First-principles data

r2SCAN meta-GGA predicts that solute Pd atoms in ditantalum carbide (P-3m1) (rich limits set by the pure elements or spontaneous vacancies, ignoring other compounds) (remark: this method missed its lab check) has an activation energy for Ta-vacancy-mediated diffusion at equilibrium under Ta-rich conditions, referenced to the most stable site of 8.03 eV and an activation energy for Ta-vacancy-mediated diffusion at equilibrium under C-rich conditions, referenced to the most stable site of 6.93 eV.